Computed values

Crystal; Space group; Method; Energy of mixing from AuF2 and AuCl2 in the Cmce structure [meV/atom]
Au2ClF3; C2; HSE06+D3(BJ); -16.09